Computed values

With PW6B95-D3(BJ)//ωB97X-D3(BJ), we obtain for the ligand-exchange pathway from TiF4 + Al(CH3)3 to Ti(CH3)F3 + Al(CH3)2F in the gas phase (remark: not checked against measurements) an enthalpy of the singlet transition state for step 2 of 2 relative to the separated reactants at 298 K of -48.5 kJ/mol.

Calculations on the gas-phase protolysis Si(CH3)3(N(CH3)2) + HI → SiI(CH3)3 + HN(CH3)2 with r²SCAN-D4//ωB97X-D3(BJ) (remark: the same calculation in ωB97M-V missed its lab check on activation energies) yield an enthalpy of the singlet transition state for step 2 of 2 relative to the separated reactants at 298 K of 6.8 kJ/mol.